DFT results

r²SCAN with semicore states gives an In atom (bonded to 6 O at 2.10 to 2.31 Å) in reduced-density amorphous InGaZnO$_{4}$ (ρ = 5.24 g cm⁻³) (defect-free quenched configuration #3) (remark: such values missed their lab check, which had only other elements; a learned potential made the glass) a ¹¹⁵In quadrupole coupling C_Q (eQV_zz/h) of -155 MHz.
r²SCAN gives an In atom (bonded to 6 O; 3.80 Å from the defect) at interstitial H (charge -1; as H on metal; nearest metals In at 1.8 Å, In at 1.9 Å, Ga at 3.1 Å, Ga at 3.3 Å and In at 3.3 Å) in amorphous mixed oxide of indium, gallium and zinc in the atomic proportions 10:1:1 (remark: such values missed their lab check, which had only other elements; a learned potential made the glass; usually not the lowest form at this charge; includes a lasting rearrangement of the glass) a ¹¹⁵In quadrupole coupling C_Q (eQV_zz/h) of 360 MHz and an electric field gradient asymmetry parameter of 0.80.
HSE06 on r²SCAN geometries gives an In atom (bonded to 6 O; 3.89 Å from the defect) at interstitial H (charge -1; as H on metal; nearest metals In at 1.8 Å, In at 2.0 Å, In at 2.8 Å, In at 3.0 Å and In at 3.4 Å) in amorphous mixed oxide of indium, gallium and zinc in the atomic proportions 3:1:2 (remark: such values missed their lab check, which had only other elements; a learned potential made the glass; usually not the lowest form at this charge; includes a lasting rearrangement of the glass) a ¹¹⁵In quadrupole coupling C_Q (eQV_zz/h) of 192 MHz.
r²SCAN with semicore states gives an In atom (bonded to 5 O at 2.07 to 2.26 Å) in amorphous mixed oxide of indium, gallium and zinc in the atomic proportions 2:1:1 (defect-free quenched configuration #3) (remark: such values missed their lab check, which had only other elements; a learned potential made the glass) a ¹¹⁵In quadrupole coupling C_Q (eQV_zz/h) of -75 MHz.
HSE06 on r²SCAN geometries predicts that an In atom (bonded to 6 O at 2.11 to 2.34 Å) in amorphous mixed oxide of indium, gallium and zinc in the atomic proportions 2:1:2 (defect-free quenched configuration #4) (remark: such values missed their lab check, which had only other elements; a learned potential made the glass) has a ¹¹⁵In quadrupole coupling C_Q (eQV_zz/h) of 197 MHz.
r²SCAN with semicore states gives an In atom (bonded to 5 O at 2.03 to 2.24 Å) in amorphous mixed oxide of indium, gallium and zinc in the atomic proportions 5:1:3 (defect-free quenched configuration #3) (remark: such values missed their lab check, which had only other elements; a learned potential made the glass) a ¹¹⁵In quadrupole coupling C_Q (eQV_zz/h) of -168 MHz.
r²SCAN gives an In atom (bonded to 5 O; 3.36 Å from the defect) at an O vacancy (charge +2; the missing O was bonded to 2 In and 2 Zn; nearest metals In at 2.2 Å, Zn at 2.3 Å, Zn at 2.4 Å, In at 2.5 Å and In at 3.4 Å) in amorphous mixed oxide of indium, gallium and zinc in the atomic proportions 4:2:3 (remark: such values missed their lab check, which had only other elements; a learned potential made the glass) a ¹¹⁵In quadrupole coupling C_Q (eQV_zz/h) of 115 MHz and an electric field gradient asymmetry parameter of 0.15.
r²SCAN with semicore states predicts that an In atom (bonded to 6 O at 2.11 to 2.32 Å) in In-Ga-O in the amorphous phase (In:Ga at. ratio 3:1) (defect-free quenched configuration #3) (remark: such values missed their lab check, which had only other elements; a learned potential made the glass) has a ¹¹⁵In quadrupole coupling C_Q (eQV_zz/h) of 205 MHz.